{"formula": "SiOC(CH3)(CHC(CH3)(O)) adsorbed on Sc/Si-terminated ScSi(010) (axes c < a < b)", "xc": "rev-vdW-DF2", "shortest adsorbate-to-substrate O–Sc bond distance [angstrom]": 2.01, "shortest adsorbate-to-substrate C–Sc bond distance [angstrom]": 2.46, "shortest silicon-silicon bond from adsorbate to surface [angstrom]": 2.39, "shortest adsorbate-to-substrate Si–Sc bond distance [angstrom]": 2.75, "d_max(C-C) within the adsorbate [angstrom]": 1.52, "maximum C–O bond distance in the adsorbate [angstrom]": 1.43}